O solute at the Σ9 (221)[1-10] STGB in fcc Rh, interstitial, 2.31 solute atoms per nm² by r2SCAN + Landauer transport (remark: this method missed its lab check on pure metals' clean boundaries; may not be converged) → specific resistance added to the clean boundary's 0.049 fΩ m², specific resistance 0.454 fΩ m², mean electron reflection probability 50.6 %, Landauer conductance per area 1.115 ×10¹⁵ S/m²
S at the asymmetric 52.2° grain boundary (3 -4 0)/(2 -11 10) (Σ75) in bcc W, lowest arrangement found, 2.66 solute atoms per nm² by r2SCAN + Landauer transport (remark: this method missed its lab check on pure metals' clean boundaries) → specific resistance added to the clean boundary's 0.21 fΩ m², specific resistance 1.84 fΩ m², mean electron reflection probability (incident from the (3 -4 0) grain) 59.8 %, mean electron reflection probability (incident from the (2 -11 10) grain) 60.2 %, Landauer conductance per area 0.3263 ×10¹⁵ S/m²
interstitially O-doped asymmetric Σ75 52.2° (3 -4 0)/(2 -11 10) GB of CsCl-type RuAl, site ranked 41 of 127 from the most stable by a learned potential, 0.75 solute atoms per nm² by LAK + Landauer transport (remark: the same calculation in r2SCAN missed its lab check on pure metals' clean boundaries) → specific resistance added to the clean boundary's 0.144 fΩ m², specific resistance 1.56 fΩ m², mean electron reflection probability (incident from the (3 -4 0) grain) 67.8 %, mean electron reflection probability (incident from the (2 -11 10) grain) 68.0 %, Landauer conductance per area 0.4358 ×10¹⁵ S/m²
N at the asymmetric 52.2° grain boundary (3 -4 0)/(2 -11 10) (Σ75) in fcc Cu, lowest arrangement found, 8.34 solute atoms per nm² by r2SCAN + Landauer transport (remark: this method missed its lab check on pure metals' clean boundaries; the solute changed the boundary's structure; a lower structure may exist) → specific resistance added to the clean boundary's 0.876 fΩ m², specific resistance 1.07 fΩ m², mean electron reflection probability 55.6 %, Landauer conductance per area 0.5188 ×10¹⁵ S/m²
Mn solute at the Σ9 (221)[1-10] STGB in fcc Ir, substituting for Ir, 1.13 solute atoms per nm² by LDA + Landauer transport (remark: the same calculation in r2SCAN missed its lab check on pure metals' clean boundaries; what a magnetic solute adds depends strongly on the functional; may not be converged) → specific resistance added to the clean boundary's 0.033 fΩ m², specific resistance 0.638 fΩ m², mean electron reflection probability 55.9 %, Landauer conductance per area 0.8756 ×10¹⁵ S/m²
interstitial N at the Σ3 (112)[1-10] symmetric tilt grain boundary in CsCl-type NiAl, 2.49 solute atoms per nm² by LAK + Landauer transport (remark: the same calculation in r2SCAN missed its lab check on pure metals' clean boundaries) → specific resistance added to the clean boundary's 0.401 fΩ m², specific resistance 0.707 fΩ m², mean electron reflection probability 42.5 %, Landauer conductance per area 0.6011 ×10¹⁵ S/m²
(110)-twinned MnP-type NiSi with Si replaced by Mo at the twin boundary, 2.94 solute atoms per nm² by LAK + Landauer transport (remark: the same calculation in r2SCAN missed its lab check on pure metals' clean boundaries; may not be converged) → specific resistance added to the clean boundary's 0.95 fΩ m², specific resistance 2.13 fΩ m², mean electron reflection probability 56.2 %, Landauer conductance per area 0.2631 ×10¹⁵ S/m²
Si-doped Σ17(530)[001] symmetric tilt grain boundary in bcc Mo, substituting for Mo, 3.46 solute atoms per nm² by PBEsol + Landauer transport (remark: the same calculation in r2SCAN missed its lab check on pure metals' clean boundaries; may not be converged) → specific resistance added to the clean boundary's -0.016 fΩ m², specific resistance 0.795 fΩ m², mean electron reflection probability 49.6 %, Landauer conductance per area 0.6241 ×10¹⁵ S/m²
C at the asymmetric 31° grain boundary (-5 -3 4)/(-3 2 1) in θ-CuAl2, lowest arrangement found, 1.81 solute atoms per nm² by PBEsol + Landauer transport (remark: the same calculation in r2SCAN missed its lab check on pure metals' clean boundaries) → specific resistance added to the clean boundary's 0.159 fΩ m², specific resistance 1.09 fΩ m², mean electron reflection probability (incident from the (-5 -3 4) grain) 52.4 %, mean electron reflection probability (incident from the (-3 2 1) grain) 50.9 %, Landauer conductance per area 0.4736 ×10¹⁵ S/m²
interstitial oxygen in the asymmetric Σ17 (1 -5 5)/(-7 -1 1) boundary with 61.9° misorientation in fluorite-structured CoSi2, site ranked 26 of 77 from the most stable by a learned potential, 0.99 solute atoms per nm² by r2SCAN + Landauer transport (remark: this method missed its lab check on pure metals' clean boundaries; may depend on the cell's size; may not be converged) → specific resistance added to the clean boundary's 0.060 fΩ m², specific resistance 3.03 fΩ m², mean electron reflection probability (incident from the (1 -5 5) grain) 70.9 %, mean electron reflection probability (incident from the (-7 -1 1) grain) 70.6 %, Landauer conductance per area 0.2332 ×10¹⁵ S/m²
Mo at the interface of a Σ7 (0001) twist bicrystal of hcp Ru, substituting for Ru, 0.75 solute atoms per nm² by LAK + Landauer transport (remark: the same calculation in r2SCAN missed its lab check on pure metals' clean boundaries; may not be converged) → specific resistance added to the clean boundary's 0.010 fΩ m², specific resistance 0.643 fΩ m², mean electron reflection probability 52.1 %, Landauer conductance per area 0.8106 ×10¹⁵ S/m²
L12 Al3Sc Σ5 (310)[001] STGB containing S substituted for Sc, 0.95 solute atoms per nm² by LAK + Landauer transport (remark: the same calculation in r2SCAN missed its lab check on pure metals' clean boundaries; may not be converged) → specific resistance added to the clean boundary's 0.27 fΩ m², specific resistance 2.08 fΩ m², mean electron reflection probability 54.6 %, Landauer conductance per area 0.2624 ×10¹⁵ S/m²
Cl at the asymmetric 60° grain boundary (-9 3 4)/(-5 -1 20) in C11b MoSi2, lowest arrangement found, 3.32 solute atoms per nm² by LAK + Landauer transport (remark: the same calculation in r2SCAN missed its lab check on pure metals' clean boundaries; the solute changed the boundary's structure; a lower structure may exist; sensitive to the cell, as the crystal has few channels; may not be converged) → specific resistance added to the clean boundary's 10.3 fΩ m², specific resistance 36.5 fΩ m², mean electron reflection probability (incident from the (-9 3 4) grain) 79.1 %, mean electron reflection probability (incident from the (-5 -1 20) grain) 81.7 %, Landauer conductance per area 0.02206 ×10¹⁵ S/m²
aluminum on the iridium sublattice at the asymmetric Σ75 boundary between (3 -4 0) and (2 -11 10) grains of CsCl-type IrAl misoriented by 52.2°, lowest arrangement found, 1.49 antisite atoms per nm² by r2SCAN + Landauer transport (remark: this method missed its lab check on pure metals' clean boundaries; includes any change in the boundary's own structure; may not be converged) → specific resistance added to the clean boundary's -1 fΩ m²
(011) twin boundary in C54 TiSi2 decorated with H interstitials, 3.53 solute atoms per nm², with a the shortest axis and c the longest by PBEsol + Landauer transport (remark: the same calculation in r2SCAN missed its lab check on pure metals' clean boundaries) → specific resistance added to the clean boundary's -0.055 fΩ m², specific resistance 0.723 fΩ m², mean electron reflection probability 30.7 %, Landauer conductance per area 0.4242 ×10¹⁵ S/m²